Calculated properties

r²SCAN run on Y4ZrRh5 in P4/mmm finished: colour CIELAB (L*) = 71, colour CIELAB (a*) = 6, colour CIELAB (b*) = 11, colour CIELAB (C*) = 12